First-principles data

tetragonal gadolinium vanadium oxide GdVO<sub>4</sub> (P4/nbm) was studied in r2SCAN shifted to the HSE06 gap, where its n(0) equals 2.22, its high-frequency dielectric constant ε<sub>∞</sub> equals 4.91, its n at 589 nm equals 2.29, its optical anisotropy Δn in the long-wavelength limit equals 0.140, its optical birefringence at 589 nm equals 0.156 and its Abbe's number equals 23.
cubic cesium thallium iridium chloride Cs<sub>2</sub>TlIrCl<sub>6</sub> (Fm-3m) was studied in r2SCAN+rVV10 shifted to the HSE06 gap, where its n(0) equals 1.98, its high-frequency dielectric constant ε<sub>∞</sub> equals 3.92, its n at 589 nm equals 2.06, its Abbe's number equals 16, its photon energy at which the direct absorption coefficient reaches 1 μm⁻¹ equals 3.30 eV and its computed energy difference ΔE (absorption onset minus band gap) equals 0.13 eV.